Simulation summary

| Compound | Method | Remark | Result |
|---|---|---|---|
| AgCd$_2$GaS$_4$(110) (Pmn2$_1$)/ZnO(10$\bar{1}$0) (P6$_3$mc) interface | r2SCAN+rVV10 | - | work of separation 0.88 J/m²; shortest distance across 2.26 Å; interface dipole 0.20 eV |
| ScTaO$_4$(010) (P2/c)/Al$_2$O$_3$(01$\bar{1}$2) (R$\bar{3}$c) interface | r2SCAN+rVV10 | - | work of separation 2.47 J/m²; shortest distance across 1.87 Å; interface dipole -0.86 eV |
| AgBr(100) (Fm$\bar{3}$m)/SrS$_2$(112) (I4/mcm) interface | r2SCAN+rVV10 | - | work of separation 0.72 J/m²; shortest distance across 2.56 Å; interface dipole 0.82 eV |
| Zn$_2$SnO$_4$(001) (Imma) [spinel (100)]/SrS(100) (Fm$\bar{3}$m) interface | r2SCAN+rVV10 | - | work of separation 1.40 J/m²; shortest distance across 2.27 Å; interface dipole 0.58 eV |
| PdSb$_2$(110) (Pa$\bar{3}$)/NiF$_2$(110) (P4$_2$/mnm) interface | r2SCAN+rVV10 | this method failed a lab check: work of separation | work of separation 0.75 J/m² |
| ZrTe$_3$(10$\bar{1}$) (P2$_1$/m)/Ti$_2$N(210) (P4$_2$/mnm) interface | r2SCAN+rVV10 | - | work of separation 2.52 J/m²; shortest distance across 2.31 Å; contact potential 0.55 eV |
| WS$_2$(0001) (P6$_3$/mmc)/LaAlO$_3$(0001) (R$\bar{3}$c) interface | r2SCAN+rVV10 | - | work of separation 0.38 J/m²; shortest distance across 2.99 Å; interface dipole 0.03 eV |
| Si$_2$N$_2$O(110) (Cmc2$_1$)/ZrO$_2$(110) (Fm$\bar{3}$m) interface | r2SCAN+rVV10 | - | work of separation 2.37 J/m²; shortest distance across 1.64 Å; interface dipole 1.94 eV |